Hf3GeO8 (space group I-42m)
functional: an optimally tuned hybrid (PBE-based, with a spin-orbit correction)
calculated excess of the least direct gap over the band gap, by the optimally tuned hybrid: 0.13 eV

CNS2F5 (space group P-1, no. 2)
functional: r²SCAN+rVV10
calculated band gap: 3.53 eV

calcium zirconium oxide (Ca2Zr3O8) (space group C2/m, no. 12)
functional: DFT-HSE06
calculated band gap: 5.40 eV

VPt8 (space group I4/mmm), (301) surface, slab: large
functional: DFT-r2SCAN
adsorption energy of S by r2SCAN: -1.97 eV

Al2Ti5C3 MAX phase(0001)
functional: PET-MAD, on structures that it relaxed and DFT didn't
remark: on the Ti side of (0001), next to Ti
energy of H2O's fragments side by side by a learned potential, which relaxed the structures: -4.66 eV

magnesium tantalum nitride (MgTa2N3) (space group P6_3/mcm, no. 193), (10-10) face, slab: large
functional: DFT-r2SCAN
adsorption energy of O by r2SCAN: -2.925 eV

hafnium aluminum carbide (Hf3AlC) (space group Cmcm, no. 63), (010) face
functional: DFT-r2SCAN
surface energy: 2.09 J/m²

strontium vanadium oxide (Sr6VO8) (space group Fm-3m, no. 225)
functional: r²SCAN (on a learned potential's structures, which DFT didn't relax again where its forces were small, with any size correction from that potential's own relaxations)
migration barrier for O by vacancies along the easiest path: 0.77 eV

lithium zirconium iodide (Li2ZrI6) (space group P-31c, no. 163), spin polarisation off
functional: r²SCAN+rVV10
calculated least direct gap: 1.92 eV

scandium zirconium nitride (Sc2ZrN2) (space group Immm, no. 71)
functional: DFT-r2SCAN
density: 4.90 g/cm³
energy above competing phases: 68 meV/atom
cohesive energy: 6.35 eV/atom
states at Fermi level: 0.51 per eV per atom

scandium iron arsenide (Sc6FeAs2) (space group P-62m, no. 189)
functional: DFT-PBEsol
shear modulus: 51 GPa
Young's modulus: 129 GPa

Ba3Pt8Tl intermetallic (space group R3m, no. 160), (01-15) face
functional: DFT-r2SCAN
surface energy: 1.00 J/m²